First-principles data

Calculations on an O atom (neighbours Ga at 1.88 Å (which has 4 O), In at 2.04 Å (4 O), In at 2.19 Å (4 O); 3.09 Å from the defect) at an O vacancy (charge +2; the missing O was bonded to 1 In, 1 Ga and 1 Zn; nearest metals In at 2.4 Å, Zn at 2.5 Å, Ga at 3.0 Å, Ga at 3.4 Å and Zn at 3.8 Å) in low-density amorphous structure of InGaZnO₄ at 4.75 grams per cubic centimetre with r2SCAN with a full core hole (remark: such values missed their lab check; a learned potential made the glass; includes a lasting rearrangement of the glass) yield an O K-edge XANES onset shift (same atom, with defect minus without) of -0.84 eV and an O K-edge XANES centroid shift (same atom, with defect minus without) of 0.03 eV.